Relaxed structures from a DFT study of these cases:
- TiI4 adsorbed on a full inhibitor layer of aniline (bound by aniline → C6H6N* + ½ H2; 4.5 per nm²) on bare TiN(100)
- the reaction TiI4 → TiI3* + I* at a full inhibitor layer of aniline (bound by aniline → C6H6N* + ½ H2; 4.5 per nm²) on bare TiN(100)
- the reaction [C6H6N]* + TiI4 → I* + [C6H6N]TiI3* at a full inhibitor layer of aniline (bound by aniline → C6H6N* + ½ H2; 4.5 per nm²) on bare TiN(100)
- TiI4 adsorbed on a full inhibitor layer of aniline (bound by aniline → C6H6N* + ½ H2; 4.5 per nm²), less one molecule per cell, on bare TiN(100)
- the reaction TiI4 → TiI3* + I* at a full inhibitor layer of aniline (bound by aniline → C6H6N* + ½ H2; 4.5 per nm²), less one molecule per cell, on bare TiN(100)
- the reaction [C6H6N]* + TiI4 → I* + [C6H6N]TiI3* at a full inhibitor layer of aniline (bound by aniline → C6H6N* + ½ H2; 4.5 per nm²), less one molecule per cell, on bare TiN(100)

They can include metastable forms and reference structures, such as a clean host or a free molecule. Learned potentials proposed many of the starting structures, and made any amorphous part.

A slab (C42H42I4N87Ti81), relaxed in r2SCAN+rVV10 with the first 80 atoms held:
256
Lattice="13.3585 0 0 0 13.3585 0 0 0 30" pbc="T T F"
N 0 0 6
N 6.679 0 6
Ti 4.676 0.668 6
Ti 11.355 0.668 6
N 2.672 1.336 6
N 9.351 1.336 6
Ti 0.668 2.004 6
Ti 7.347 2.004 6
N 5.343 2.672 6
N 12.023 2.672 6
Ti 3.34 3.34 6
Ti 10.019 3.34 6
N 1.336 4.008 6
N 8.015 4.008 6
Ti 6.011 4.676 6
Ti 12.691 4.676 6
N 4.008 5.343 6
N 10.687 5.343 6
Ti 2.004 6.011 6
Ti 8.683 6.011 6
N 0 6.679 6
N 6.679 6.679 6
Ti 4.676 7.347 6
Ti 11.355 7.347 6
N 2.672 8.015 6
N 9.351 8.015 6
Ti 0.668 8.683 6
Ti 7.347 8.683 6
N 5.343 9.351 6
N 12.023 9.351 6
Ti 3.34 10.019 6
Ti 10.019 10.019 6
N 1.336 10.687 6
N 8.015 10.687 6
Ti 6.011 11.355 6
Ti 12.691 11.355 6
N 4.008 12.023 6
N 10.687 12.023 6
Ti 2.004 12.691 6
Ti 8.683 12.691 6
Ti 0 0 8.112
Ti 6.679 0 8.112
N 4.676 0.668 8.112
N 11.355 0.668 8.112
Ti 2.672 1.336 8.112
Ti 9.351 1.336 8.112
N 0.668 2.004 8.112
N 7.347 2.004 8.112
Ti 5.343 2.672 8.112
Ti 12.023 2.672 8.112
N 3.34 3.34 8.112
N 10.019 3.34 8.112
Ti 1.336 4.008 8.112
Ti 8.015 4.008 8.112
N 6.011 4.676 8.112
N 12.691 4.676 8.112
Ti 4.008 5.343 8.112
Ti 10.687 5.343 8.112
N 2.004 6.011 8.112
N 8.683 6.011 8.112
Ti 0 6.679 8.112
Ti 6.679 6.679 8.112
N 4.676 7.347 8.112
N 11.355 7.347 8.112
Ti 2.672 8.015 8.112
Ti 9.351 8.015 8.112
N 0.668 8.683 8.112
N 7.347 8.683 8.112
Ti 5.343 9.351 8.112
Ti 12.023 9.351 8.112
N 3.34 10.019 8.112
N 10.019 10.019 8.112
Ti 1.336 10.687 8.112
Ti 8.015 10.687 8.112
N 6.011 11.355 8.112
N 12.691 11.355 8.112
Ti 4.008 12.023 8.112
Ti 10.687 12.023 8.112
N 2.004 12.691 8.112
N 8.683 12.691 8.112
N 13.355 0.006 10.242
Ti 4.685 0.657 10.23
Ti 11.341 0.666 10.234
N 2.678 1.332 10.25
N 9.35 1.332 10.24
Ti 0.689 2.025 10.212
Ti 7.359 1.988 10.236
N 5.343 2.678 10.242
N 12.019 2.679 10.24
Ti 3.315 3.344 10.229
Ti 9.986 3.358 10.225
Ti 6.056 4.692 10.229
Ti 12.725 4.689 10.221
N 4.009 5.344 10.248
N 10.688 5.344 10.247
Ti 1.966 6.013 10.228
Ti 8.648 6.007 10.222
Ti 4.7 7.337 10.228
Ti 11.387 7.331 10.223
N 2.681 8.009 10.249
N 9.36 8.011 10.238
Ti 0.677 8.676 10.224
Ti 7.347 8.676 10.232
N 5.338 9.359 10.242
N 12.016 9.353 10.238
Ti 3.307 10.031 10.234
Ti 9.981 10.039 10.219
Ti 12.73 11.34 10.214
Ti 6.056 11.366 10.235
N 10.686 12.023 10.244
Ti 1.995 12.686 10.226
Ti 8.643 12.688 10.221
N 6.672 0.004 10.26
N 1.339 4.013 10.255
N 8.016 4 10.257
N 0.002 6.683 10.255
N 6.68 6.685 10.262
N 1.338 10.683 10.252
N 8.015 10.682 10.253
N 4.014 12.02 10.251
Ti 5.351 2.657 12.222
Ti 12.04 2.659 12.22
Ti 4.012 5.352 12.237
Ti 9.35 8.024 12.215
Ti 5.359 9.342 12.225
Ti 12.036 9.358 12.224
Ti 10.689 12.031 12.229
Ti 13.35 13.351 12.234
N 4.646 0.67 12.333
Ti 9.348 1.333 12.268
Ti 2.646 1.351 12.295
N 0.655 1.993 12.284
N 7.341 1.985 12.314
N 3.361 3.347 12.342
N 10.038 3.346 12.313
N 6.015 4.679 12.344
N 12.672 4.675 12.318
Ti 10.693 5.338 12.257
N 8.704 6.017 12.329
N 4.66 7.352 12.342
N 11.346 7.366 12.324
Ti 2.66 8.023 12.259
N 0.668 8.672 12.3
N 7.357 8.68 12.332
N 3.351 10.026 12.35
N 10.035 10.019 12.335
N 6.013 11.353 12.342
N 12.674 11.367 12.346
Ti 3.988 12.03 12.251
N 1.998 12.692 12.337
N 8.693 12.699 12.32
N 11.361 0.67 12.383
N 2.016 6.019 12.354
Ti 1.368 4.027 12.487
Ti 8.035 4 12.502
Ti 6.668 6.67 12.526
Ti 13.327 6.688 12.528
Ti 1.341 10.685 12.502
Ti 6.654 13.342 12.534
Ti 8.057 10.676 12.557
H 10.041 2.054 14.161
H 10.599 6.386 14.314
H 3.205 8.843 14.378
N 6.499 0.097 14.507
N 1.231 3.806 14.458
N 8.018 3.801 14.472
H 4.928 4.78 14.478
N 13.269 6.62 14.499
N 6.685 6.815 14.515
N 1.134 10.532 14.462
N 8.128 10.76 14.504
H 3.189 2.014 14.581
H 10.018 8.831 14.63
H 5.371 11.029 14.683
H 6.989 0.929 14.831
H 0.515 4.426 14.826
H 7.306 7.559 14.829
H 0.437 11.175 14.826
H 7.587 11.592 14.753
C 2.22 1.65 14.93
H 7.399 4.467 14.927
H 0.814 6.827 14.922
C 9.392 1.866 15.014
C 1.154 2.573 15.049
C 11.038 5.914 15.19
C 2.527 8.691 15.218
C 8.434 2.848 15.357
C 12.418 6.076 15.432
C 1.463 9.6 15.404
H 2.943 13.038 15.371
C 2.111 0.365 15.455
C 5.142 5.18 15.465
C 5.11 11.701 15.494
C 5.648 13.005 15.502
H 10.463 0.103 15.579
C 6.076 6.231 15.599
C 9.712 9.244 15.59
C 8.735 10.257 15.633
C 13.348 2.152 15.723
C 9.732 0.841 15.891
H 12.527 2.854 15.851
H 9.128 5.388 15.973
H 3.713 7.116 16.048
C 0.956 13.327 16.114
C 10.19 5.418 16.172
C 2.873 7.777 16.208
C 13.265 0.875 16.255
H 3.8 3.817 16.425
C 5.333 0.467 16.603
H 5.704 1.485 16.615
C 4.527 4.609 16.572
C 0.751 9.518 16.621
H 4.007 10.21 16.561
C 4.369 11.229 16.573
H 0.911 12.352 16.581
C 7.921 2.799 16.673
C 12.901 5.649 16.689
H 11.11 8.045 16.681
C 10.346 8.81 16.747
H 12.378 0.592 16.813
H 13.264 10.181 16.779
H 0.603 5.744 16.895
C 6.375 6.66 16.911
C 8.395 10.776 16.901
H 7.213 3.562 16.985
H 7.094 7.465 17.047
H 7.629 11.542 16.959
C 9.173 0.782 17.158
C 10.685 5.006 17.4
C 2.177 7.734 17.408
C 8.291 1.792 17.546
C 12.052 5.123 17.646
C 1.109 8.612 17.601
C 4.105 12.042 17.667
C 4.585 13.349 17.665
H 9.44 13.345 17.841
C 4.833 5.052 17.854
C 5.763 6.08 18.008
C 10.015 9.352 17.984
C 9.026 10.331 18.049
H 10.018 4.61 18.156
H 2.462 7.027 18.177
H 4.367 0.649 18.499
H 7.868 1.78 18.545
H 0.543 8.582 18.526
H 3.528 11.666 18.503
H 12.462 4.796 18.595
H 4.356 4.606 18.718
H 10.514 9.009 18.882
H 6.013 6.437 19.001
H 8.746 10.757 19.006
I 1.824 2.64 19.051
I 0.258 12.113 19.736
I 11.212 2.123 20.174
Ti 0.228 1.216 20.471
I 0.919 1.368 22.923

A slab (C42H42I4N87Ti81), relaxed in r2SCAN+rVV10 with the first 80 atoms held:
256
Lattice="13.3585 0 0 0 13.3585 0 0 0 30" pbc="T T F"
N 0 0 6
N 6.679 0 6
Ti 4.676 0.668 6
Ti 11.355 0.668 6
N 2.672 1.336 6
N 9.351 1.336 6
Ti 0.668 2.004 6
Ti 7.347 2.004 6
N 5.343 2.672 6
N 12.023 2.672 6
Ti 3.34 3.34 6
Ti 10.019 3.34 6
N 1.336 4.008 6
N 8.015 4.008 6
Ti 6.011 4.676 6
Ti 12.691 4.676 6
N 4.008 5.343 6
N 10.687 5.343 6
Ti 2.004 6.011 6
Ti 8.683 6.011 6
N 0 6.679 6
N 6.679 6.679 6
Ti 4.676 7.347 6
Ti 11.355 7.347 6
N 2.672 8.015 6
N 9.351 8.015 6
Ti 0.668 8.683 6
Ti 7.347 8.683 6
N 5.343 9.351 6
N 12.023 9.351 6
Ti 3.34 10.019 6
Ti 10.019 10.019 6
N 1.336 10.687 6
N 8.015 10.687 6
Ti 6.011 11.355 6
Ti 12.691 11.355 6
N 4.008 12.023 6
N 10.687 12.023 6
Ti 2.004 12.691 6
Ti 8.683 12.691 6
Ti 0 0 8.112
Ti 6.679 0 8.112
N 4.676 0.668 8.112
N 11.355 0.668 8.112
Ti 2.672 1.336 8.112
Ti 9.351 1.336 8.112
N 0.668 2.004 8.112
N 7.347 2.004 8.112
Ti 5.343 2.672 8.112
Ti 12.023 2.672 8.112
N 3.34 3.34 8.112
N 10.019 3.34 8.112
Ti 1.336 4.008 8.112
Ti 8.015 4.008 8.112
N 6.011 4.676 8.112
N 12.691 4.676 8.112
Ti 4.008 5.343 8.112
Ti 10.687 5.343 8.112
N 2.004 6.011 8.112
N 8.683 6.011 8.112
Ti 0 6.679 8.112
Ti 6.679 6.679 8.112
N 4.676 7.347 8.112
N 11.355 7.347 8.112
Ti 2.672 8.015 8.112
Ti 9.351 8.015 8.112
N 0.668 8.683 8.112
N 7.347 8.683 8.112
Ti 5.343 9.351 8.112
Ti 12.023 9.351 8.112
N 3.34 10.019 8.112
N 10.019 10.019 8.112
Ti 1.336 10.687 8.112
Ti 8.015 10.687 8.112
N 6.011 11.355 8.112
N 12.691 11.355 8.112
Ti 4.008 12.023 8.112
Ti 10.687 12.023 8.112
N 2.004 12.691 8.112
N 8.683 12.691 8.112
N 13.354 0.006 10.242
Ti 4.684 0.657 10.23
Ti 11.339 0.666 10.235
N 9.35 1.332 10.244
Ti 0.689 2.026 10.212
Ti 7.361 1.987 10.237
N 5.343 2.678 10.243
N 12.019 2.679 10.239
Ti 3.316 3.345 10.228
Ti 9.987 3.356 10.226
Ti 6.055 4.693 10.23
Ti 12.724 4.69 10.221
N 4.01 5.344 10.248
N 10.688 5.344 10.247
Ti 1.968 6.012 10.228
Ti 8.649 6.006 10.224
Ti 4.701 7.337 10.228
Ti 11.387 7.331 10.222
N 9.36 8.011 10.24
Ti 0.677 8.675 10.225
Ti 7.348 8.677 10.234
N 5.339 9.359 10.242
N 12.015 9.353 10.237
Ti 3.308 10.031 10.235
Ti 9.981 10.04 10.22
Ti 12.729 11.34 10.216
Ti 6.055 11.366 10.235
N 10.687 12.024 10.245
Ti 1.995 12.685 10.227
Ti 8.645 12.688 10.223
N 6.672 0.004 10.261
N 2.677 1.332 10.252
N 1.339 4.013 10.255
N 8.015 4 10.26
N 0.002 6.683 10.256
N 6.681 6.685 10.263
N 2.681 8.009 10.25
N 1.337 10.683 10.253
N 8.015 10.682 10.254
N 4.014 12.02 10.251
Ti 5.351 2.659 12.222
Ti 12.043 2.66 12.219
Ti 4.014 5.352 12.236
Ti 9.35 8.026 12.218
Ti 5.361 9.342 12.224
Ti 12.037 9.358 12.222
Ti 10.69 12.031 12.231
Ti 13.351 13.349 12.234
N 4.642 0.671 12.328
Ti 9.348 1.331 12.282
Ti 2.645 1.351 12.295
N 0.655 1.995 12.283
N 7.338 1.984 12.31
N 3.363 3.346 12.341
N 10.04 3.348 12.308
N 6.016 4.678 12.347
N 12.673 4.675 12.317
Ti 10.694 5.338 12.257
N 8.706 6.015 12.329
N 4.661 7.352 12.342
N 11.345 7.367 12.321
Ti 2.66 8.022 12.261
N 0.667 8.671 12.3
N 7.359 8.682 12.335
N 3.352 10.025 12.346
N 10.036 10.019 12.336
N 6.011 11.354 12.336
N 12.674 11.366 12.349
Ti 3.986 12.029 12.252
N 1.999 12.692 12.337
N 8.692 12.698 12.324
N 11.363 0.669 12.381
N 2.017 6.02 12.352
Ti 1.372 4.03 12.484
Ti 8.036 3.998 12.502
Ti 6.67 6.669 12.527
Ti 13.326 6.687 12.527
Ti 1.341 10.684 12.5
Ti 6.649 13.343 12.527
Ti 8.057 10.682 12.561
H 10.099 2.094 14.133
H 10.587 6.351 14.292
H 3.221 8.841 14.36
N 6.461 0.104 14.5
N 1.25 3.824 14.456
N 8.019 3.759 14.476
H 4.919 4.802 14.492
N 13.255 6.625 14.5
N 6.702 6.813 14.512
N 1.147 10.523 14.462
N 8.1 10.762 14.51
H 3.166 1.986 14.597
H 10.054 8.912 14.645
H 5.345 11.032 14.651
H 6.937 0.942 14.831
H 0.549 4.462 14.822
H 7.332 7.552 14.82
H 0.45 11.163 14.832
H 7.562 11.594 14.765
C 2.184 1.645 14.93
C 9.408 1.814 14.926
H 0.791 6.856 14.931
C 1.138 2.592 15.041
H 7.377 4.388 14.952
C 11.03 5.877 15.167
C 2.543 8.677 15.198
C 8.439 2.77 15.317
H 10.466 0.011 15.382
C 2.036 0.359 15.444
C 12.402 6.074 15.427
C 1.479 9.583 15.396
H 2.851 13.009 15.365
C 5.17 5.179 15.479
C 5.066 11.701 15.458
C 5.594 13.008 15.477
C 6.118 6.218 15.602
C 9.626 9.199 15.603
C 8.607 10.17 15.644
C 9.723 0.723 15.731
C 13.313 2.196 15.696
H 12.509 2.918 15.817
H 9.121 5.314 15.924
H 3.746 7.106 16.017
C 10.179 5.367 16.139
C 0.861 13.345 16.083
C 13.19 0.918 16.217
C 2.903 7.763 16.184
H 3.837 3.819 16.454
H 3.986 10.188 16.519
C 4.331 11.213 16.535
H 0.785 12.369 16.545
C 5.255 0.464 16.577
H 5.605 1.489 16.592
C 7.918 2.638 16.623
C 4.579 4.599 16.594
C 0.778 9.495 16.619
C 12.874 5.672 16.697
H 10.97 7.956 16.714
H 12.288 0.654 16.759
C 10.161 8.674 16.774
H 13.29 10.155 16.788
H 0.569 5.796 16.92
C 6.458 6.626 16.912
C 8.125 10.552 16.915
C 9.127 0.564 16.971
H 7.218 3.388 16.983
H 7.191 7.418 17.039
H 7.33 11.289 16.971
C 8.257 1.56 17.42
C 10.663 4.977 17.378
C 2.218 7.715 17.39
C 12.022 5.134 17.645
C 1.149 8.588 17.594
C 4.06 12.013 17.635
H 9.361 13.069 17.594
C 4.513 13.331 17.636
C 4.923 5.021 17.873
C 5.87 6.036 18.016
C 9.679 9.068 18.016
H 9.992 4.573 18.125
C 8.648 10.005 18.073
H 2.514 7.008 18.156
H 7.818 1.478 18.408
H 4.281 0.624 18.471
H 0.591 8.555 18.524
H 3.496 11.622 18.472
H 12.425 4.828 18.604
H 4.463 4.57 18.743
H 10.099 8.651 18.922
I 1.827 2.747 18.98
H 6.151 6.376 19.007
H 8.253 10.321 19.033
I 11.191 1.948 19.848
I 0.548 12.152 19.806
Ti 0.245 1.279 20.372
I 0.73 1.654 22.849

A slab (C42H42I4N87Ti81), relaxed in r2SCAN+rVV10 with the first 80 atoms held:
256
Lattice="13.3585 0 0 0 13.3585 0 0 0 30" pbc="T T F"
N 0 0 6
N 6.679 0 6
Ti 4.676 0.668 6
Ti 11.355 0.668 6
N 2.672 1.336 6
N 9.351 1.336 6
Ti 0.668 2.004 6
Ti 7.347 2.004 6
N 5.343 2.672 6
N 12.023 2.672 6
Ti 3.34 3.34 6
Ti 10.019 3.34 6
N 1.336 4.008 6
N 8.015 4.008 6
Ti 6.011 4.676 6
Ti 12.691 4.676 6
N 4.008 5.343 6
N 10.687 5.343 6
Ti 2.004 6.011 6
Ti 8.683 6.011 6
N 0 6.679 6
N 6.679 6.679 6
Ti 4.676 7.347 6
Ti 11.355 7.347 6
N 2.672 8.015 6
N 9.351 8.015 6
Ti 0.668 8.683 6
Ti 7.347 8.683 6
N 5.343 9.351 6
N 12.023 9.351 6
Ti 3.34 10.019 6
Ti 10.019 10.019 6
N 1.336 10.687 6
N 8.015 10.687 6
Ti 6.011 11.355 6
Ti 12.691 11.355 6
N 4.008 12.023 6
N 10.687 12.023 6
Ti 2.004 12.691 6
Ti 8.683 12.691 6
Ti 0 0 8.112
Ti 6.679 0 8.112
N 4.676 0.668 8.112
N 11.355 0.668 8.112
Ti 2.672 1.336 8.112
Ti 9.351 1.336 8.112
N 0.668 2.004 8.112
N 7.347 2.004 8.112
Ti 5.343 2.672 8.112
Ti 12.023 2.672 8.112
N 3.34 3.34 8.112
N 10.019 3.34 8.112
Ti 1.336 4.008 8.112
Ti 8.015 4.008 8.112
N 6.011 4.676 8.112
N 12.691 4.676 8.112
Ti 4.008 5.343 8.112
Ti 10.687 5.343 8.112
N 2.004 6.011 8.112
N 8.683 6.011 8.112
Ti 0 6.679 8.112
Ti 6.679 6.679 8.112
N 4.676 7.347 8.112
N 11.355 7.347 8.112
Ti 2.672 8.015 8.112
Ti 9.351 8.015 8.112
N 0.668 8.683 8.112
N 7.347 8.683 8.112
Ti 5.343 9.351 8.112
Ti 12.023 9.351 8.112
N 3.34 10.019 8.112
N 10.019 10.019 8.112
Ti 1.336 10.687 8.112
Ti 8.015 10.687 8.112
N 6.011 11.355 8.112
N 12.691 11.355 8.112
Ti 4.008 12.023 8.112
Ti 10.687 12.023 8.112
N 2.004 12.691 8.112
N 8.683 12.691 8.112
N 13.357 0.009 10.242
Ti 4.7 0.646 10.211
Ti 11.357 0.674 10.22
N 2.669 1.328 10.242
N 9.352 1.336 10.239
Ti 0.65 2.04 10.227
Ti 7.349 1.993 10.223
N 5.336 2.673 10.24
Ti 3.313 3.354 10.22
Ti 6.048 4.684 10.219
N 4.005 5.346 10.236
Ti 1.95 6.001 10.221
Ti 8.649 6.002 10.245
Ti 4.711 7.331 10.225
N 2.68 8.008 10.24
N 9.365 8.005 10.247
Ti 0.675 8.702 10.226
Ti 7.356 8.687 10.225
N 12.015 9.345 10.243
N 5.34 9.358 10.241
Ti 3.311 10.039 10.215
Ti 9.993 10.034 10.218
Ti 12.725 11.343 10.214
Ti 6.052 11.365 10.229
N 4.013 12.02 10.243
N 10.687 12.025 10.238
Ti 1.984 12.663 10.227
Ti 8.646 12.67 10.211
N 6.678 0.001 10.253
N 12.012 2.679 10.263
Ti 10.021 3.376 10.259
N 1.333 4.009 10.259
N 8.019 3.997 10.26
Ti 12.71 4.668 10.265
N 10.687 5.345 10.275
N 6.683 6.685 10.255
N 13.356 6.683 10.266
Ti 11.39 7.305 10.251
N 1.338 10.685 10.251
N 8.017 10.681 10.252
Ti 2.664 1.341 12.22
Ti 9.353 1.334 12.221
Ti 5.334 2.648 12.221
Ti 4.016 5.346 12.221
Ti 2.68 8.035 12.22
Ti 9.353 8.023 12.233
Ti 5.354 9.346 12.218
Ti 12.036 9.364 12.231
Ti 3.995 12.024 12.247
Ti 10.678 12.031 12.233
Ti 13.348 13.348 12.241
N 11.344 0.647 12.313
N 4.635 0.665 12.309
N 0.675 1.981 12.325
N 7.342 1.982 12.303
N 3.348 3.33 12.327
N 5.982 4.673 12.307
N 2.033 6.025 12.308
N 8.67 6.021 12.331
N 0.679 8.72 12.301
N 7.352 8.704 12.298
N 3.367 10.013 12.335
N 10.037 10.011 12.329
N 6.013 11.351 12.334
N 12.673 11.369 12.334
N 8.702 12.689 12.327
Ti 12.013 2.646 12.359
N 10 3.323 12.368
Ti 7.984 3.979 12.436
N 12.698 4.668 12.357
Ti 10.677 5.327 12.377
N 4.676 7.352 12.355
N 11.367 7.363 12.367
N 2.003 12.685 12.352
Ti 1.374 4.005 12.531
Ti 6.662 6.696 12.518
Ti 8.051 10.686 12.548
Ti 6.664 13.354 12.518
Ti 0.013 6.718 12.555
Ti 1.343 10.702 12.581
H 10.712 11.379 14.349
N 6.491 0.272 14.453
N 7.597 3.948 14.483
N 1.443 4.009 14.487
H 4.132 4.235 14.471
N 0.342 6.847 14.483
N 6.832 6.824 14.493
N 1.291 10.572 14.522
N 8.106 10.656 14.516
H 5.2 11.29 14.489
H 6.91 1.153 14.735
H 9.124 1.761 14.671
H 7.081 4.807 14.686
H 1.035 6.131 14.704
H 7.823 6.733 14.722
H 11.698 8.622 14.707
H 1.622 13.237 14.657
H 0.48 3.891 14.809
H 4.187 7.165 14.761
H 1.119 9.602 14.786
H 7.231 10.321 14.915
I 12.032 2.124 15.209
I 10.48 5.542 15.254
C 10.241 11.542 15.317
C 5.101 11.872 15.4
C 3.677 4.132 15.453
C 8.914 11.113 15.528
C 5.746 13.12 15.488
C 8.754 2.156 15.608
C 7.995 3.355 15.601
C 2.286 3.985 15.574
C 6.163 7.303 15.605
C 4.762 7.438 15.637
C 13.257 7.449 15.637
C 12.192 8.366 15.644
C 1.432 12.755 15.61
C 1.269 11.361 15.657
H 12.074 12.261 16.163
H 5.555 4.27 16.435
H 3.971 10.363 16.401
C 11.051 11.967 16.362
C 4.438 11.334 16.493
C 4.493 4.135 16.571
C 5.617 0.476 16.696
H 9.541 0.498 16.711
H 1.522 1.228 16.709
C 1.384 0.155 16.769
C 8.987 1.422 16.773
H 6.049 1.469 16.766
H 7.963 7.533 16.776
C 6.879 7.622 16.777
C 4.114 7.838 16.797
H 3.032 7.914 16.8
C 11.658 8.826 16.837
H 10.79 9.468 16.816
C 1.764 3.842 16.878
C 7.808 3.93 16.905
H 1.268 6.371 16.9
C 0.453 7.087 16.881
C 1.068 10.766 16.915
C 8.443 11.143 16.861
H 0.691 3.739 17.006
H 7.452 4.951 16.983
H 0.952 9.691 16.974
H 7.423 10.826 17.058
Ti 10.162 3.459 17.152
C 4.383 12.021 17.698
C 10.571 11.969 17.667
C 3.968 3.983 17.846
C 4.957 13.287 17.78
C 6.219 8.022 17.929
C 9.261 11.548 17.902
C 8.554 1.903 18.019
C 2.59 3.836 17.988
C 4.832 8.13 17.952
C 1.156 12.915 18.003
C 7.965 3.168 18.076
C 13.292 7.575 18.067
C 12.203 8.441 18.055
C 0.998 11.533 18.064
H 3.868 11.592 18.547
H 11.211 12.29 18.478
H 4.879 0.502 18.698
H 4.617 3.994 18.714
H 6.801 8.245 18.816
H 1.108 0.16 18.9
H 8.733 1.328 18.915
I 11.853 2.251 18.878
I 10.074 5.56 18.903
H 4.317 8.438 18.853
H 8.868 11.538 18.913
H 7.709 3.608 19.028
H 2.146 3.723 18.971
H 0.364 7.252 19.008
H 11.768 8.797 18.981
H 0.821 11.043 19.015
